adsorbate-free Mo(110) paired with AlN(0001) bearing one NH2 or NH3 on each surface Al atom in a 3:1 ratio, initial uptake of MoCl5 after the inhibitor bis(dimethylamino)dimethylsilane (100 Pa; a layer with a one-molecule gap in each cell wherever it stays), 10 Pa precursor partial pressure
functional: transition-state theory on r2SCAN+rVV10 (no better than guessing on published processes)
remark: this method missed its lab check on sticking probabilities; first steps on ideal surfaces, not a film's selectivity; this approach missed its lab check on selectivity; uptake on AlN may be too low; uptake on Mo(110) is rough
log10[uptake rate on Mo(110) / uptake rate on AlN] at 250 °C: 3.2
log10[uptake rate on Mo(110) / uptake rate on AlN] at 400 °C: 3.6
log10[uptake rate on Mo(110) / uptake rate on AlN] at 550 °C: 3.8